ordered InCl₀.₅Br₀.₅ [R3̄m] | WC | lowest zone-centre optic mode frequency (negative when imaginary) 45.63 cm⁻¹